Calculated properties

Hf3Fe2Ir (space group P4/mmm) / r2SCAN meta-GGA / electric field gradient V_zz at Ir -12.4 ×10²¹ V/m² / EFG asymmetry parameter η at the Ir site 0.00 / magnitude of e²qQ/h at the Ir site 246 MHz / maximum iridium nuclear quadrupole resonance (NQR) frequency 123 MHz
L10 PdHg / r2SCAN meta-GGA / electric field gradient V_zz at Hg -9.77 ×10²¹ V/m² / EFG asymmetry parameter η at the Hg site 0.00
LiIr (space group P-6m2) / r2SCAN meta-GGA / electric field gradient V_zz at Ir 23.5 ×10²¹ V/m² / EFG asymmetry parameter η at the Ir site 0.00
RbFeOsP₂ (space group No. 119) / r2SCAN meta-GGA / electric field gradient V_zz at Fe -0.30 ×10²¹ V/m² / EFG asymmetry parameter η at the Fe site 0.07